Computed values

| Crystal | Symmetry | Case | Method | Remark | Result |
|---|---|---|---|---|---|
| Ni<sub>3</sub>ZrGe<sub>2</sub>Si<sub>2</sub> | Pm, No. 6 | neutral Si vacancy defect (10-fold site), 32 atoms/cell | GGA-PBEsol | - | largest displacement magnitude among host-lattice atoms 2.077 Å |
| Ba<sub>2</sub>Ca<sub>2</sub>PBiO | I4mm, No. 107 | neutral native Ca interstitial, 35-atom cell, chemical potentials of the pure elements | vdW-DF2 | doubtful: it includes the strain energy of another functional's geometry | formation energy 2.91 eV |
| Cr<sub>2</sub>CuTe<sub>4</sub> | I4<sub>1</sub>/amd, No. 141 | substitutional Fe on the Cu site, 1 of 4 replaced | GGA-PBEsol | doubtful | average DOS within approximately ±0.4 eV of the Fermi level 0.388 states/eV per atom; spin polarization ratio near the Fermi energy 6.56 %; net spin magnetic moment per cell 24.81 μB |
| La2Rh2Pd | - | (100) film, about 9 Å thick (on the ordered crystal's own axes) | GGA-PBEsol | - | WF 3.17 eV |
| chalcopyrite ZnSiP<sub>2</sub> | - | substitutional Sb on the Si site, 1 of 8 replaced | r²SCAN+SOC | - | ΔE<sub>sub</sub> 2.41 eV |
| Rb2TcCl2Br4 | I4/mmm | (101) surface, 5.8 Å film | GGA-PBEsol | - | average DOS within approximately ±0.2 eV of the Fermi level 1.466 states/eV per atom |
| BaPd2InGe | P4/nmm | (100) surface, 6.7 Å film | HSE | - | WF 3.37 eV |
| CuNi<sub>2</sub>Sb | - | (110) thin film, thickness ≈ 10 Å, Au substituted for the outermost Cu | GGA-PBEsol | - | average DOS within approximately ±0.2 eV of the Fermi level 0.610 states/eV per atom |
| In3Ga2Te5 | C2/m | - | PET-MAD-S 1.6 (machine-learned potential) | - | bulk modulus K 40 GPa |
| AlB2-type MgB2 | P6/mmm | Bi substituting for Mg, 1 in 8 | HSE | - | ΔE<sub>sub</sub> 3.56 eV |
| Pb3SSeTe | C2/m | (110) surface plane, t_film = 12.4 Å | HISS | - | electron affinity (EA) 3.51 eV |
| WTiN | I4<sub>1</sub>md, No. 109 | - | GGA-PBEsol | - | bulk modulus K 270 GPa |
| D88 Zr<sub>5</sub>Si<sub>3</sub> | - | substitutional Sn on the Si site, 1 of 12 replaced | HISS | - | average DOS within approximately ±0.4 eV of the Fermi level 0.364 states/eV per atom |
| MoV<sub>6</sub> | C2/m, No. 12 | (100)-oriented surface, film thickness 13.3 Å | r²SCAN | - | average DOS within approximately ±0.2 eV of the Fermi level 1.371 states/eV per atom |
| Al<sub>11</sub>Co | P-3m1, No. 164 | neutral B interstitial, 48 atoms/cell | GGA-PBEsol | doubtful | net spin magnetic moment per cell 2.121 μB |
| Zr<sub>3</sub>MgN | Pm-3m, No. 221 | - | LDA | - | average DOS within approximately ±0.4 eV of the Fermi level 0.570 states/eV per atom |
| Ta<sub>3</sub>B<sub>2</sub> | - | (101) thin film, with a thickness of about 9 Å | r²SCAN | - | average DOS within approximately ±0.2 eV of the Fermi level 0.452 states/eV per atom |
| NaMgLaTeO6 | P21/m | Cs substituting for Na, 1 in 4 | SevenNet-l3i5 (machine-learned potential) | - | ΔE<sub>sub</sub> 1.16 eV |
| 8H-ZnS | P6<sub>3</sub>mc, No. 186 | substitutional I on the S site (site 1 of 4), 1 of 32 replaced | r²SCAN | - | unit cell dimension a 3.826 Å; unit-cell edge length c 25.11 Å; mean distance between the dopant and its 4 nearest neighbours 2.864 Å; relative change in volume per atom 1.625 % |
| Ba2LaRuO6 | P-1 | Zr substituting for La, 1 in 4 | r²SCAN+D3(BJ) | not the ground state | calculated widest band gap in the vicinity of the Fermi level 0.540 eV; calculated E<sub>LUMO</sub> − E<sub>HOMO</sub> 0.000 eV |
| Ba2ZnO3 | C2/c | Au substituting for Zn, 1 in 4 | MACE-MPA-0 (machine-learned potential) | - | ΔE<sub>sub</sub> 2.87 eV |
| WNb<sub>4</sub>Si<sub>3</sub> | I4/mcm, No. 140 | (101)-oriented surface, film thickness 9.0 Å | HSE | doubtful: it includes the strain energy of another functional's geometry | surface formation energy 2.47 J/m² |
| Pd<sub>2</sub>PtTe<sub>6</sub> | - | (11-20) thin film, approximately 10 Å in thickness, {10-10}-oriented with respect to the parent hexagonal axes | HSE | doubtful: this k-mesh is coarse for a metal | WF 5.02 eV |
| Au<sub>3</sub>Ni | I4/mmm, No. 139 | - | PBEsol+SOC | - | average DOS within approximately ±0.4 eV of the Fermi level 0.776 states/eV per atom |
| SnPd<sub>6</sub>La<sub>2</sub> | P-3m1, No. 164 | (10-11)-oriented surface, film thickness 7.7 Å | rev-vdW-DF2 | - | surface formation energy 1.17 J/m² |
| CaTi2WO8 | C2/m | (010) surface, 9.6 Å film | HSE | - | ionization energy 7.98 eV |
| V<sub>6</sub>MgP<sub>4</sub> | P-6m2, No. 187 | substitutional Sb on the P site (6-fold site), 1 of 12 replaced | GGA-PBEsol | - | average DOS within approximately ±0.4 eV of the Fermi level 0.810 states/eV per atom |
| HfPt3Pd4 | Immm | (010) surface, 4.0 Å film | TM | - | WF 4.93 eV |
| BiSc<sub>4</sub>AsSe<sub>2</sub> | P2/m, No. 10 | substitutional P on the Se site (site 2 of 2), 1 of 8 replaced | r²SCAN+SOC | doubtful: it includes the strain energy of another functional's geometry | ΔE<sub>sub</sub> -0.15 eV |
| Au<sub>3</sub>Pd | P6<sub>3</sub>/mmc, No. 194 | substitutional Co on the Pd site, 1 of 6 replaced | AM05 | - | average DOS within approximately ±0.4 eV of the Fermi level 0.547 states/eV per atom; spin polarization ratio near the Fermi energy -34.18 %; net spin magnetic moment per cell 2.048 μB; max. atomic spin moment m<sub>s</sub> 1.931 μB |
| GaFe<sub>5</sub> | Cmmm, No. 65 | (100)-oriented surface, film thickness 5.9 Å | r²SCAN | - | mean NN distance 2.479 Å; height difference between the highest and lowest nuclei in the film 4.161 Å; min. internuclear distance 2.459 Å |
| In2BiSbTe4 | P2/m | neutral Sb vacancy, 32-atom cell | HSE | - | calculated E<sub>LUMO</sub> − E<sub>HOMO</sub> 0.000 eV |